Computed values

| compound | symmetry | case | method | remark | frequency below which phonons contribute 50% of κL [THz] | mean free path below which phonons carry 50% of the heat [nm] |
|---|---|---|---|---|---|---|
| 4H-SiC | P63mc | F on C's site, 4H polytype, hexagonal (h) C site, charge +1, F relaxed off the site, no free-carrier scattering, 1e20 defects/cm³, 300 K, relaxation-time approximation | HSE06 (partly with r2SCAN force constants) + T-matrix and Boltzmann transport | the same calculation in r2SCAN missed its lab check on dopants that give free carriers; the defect's scattering is probably a little low; from a small supercell, whose images affect the defect strongly | 2.4 | 2200 |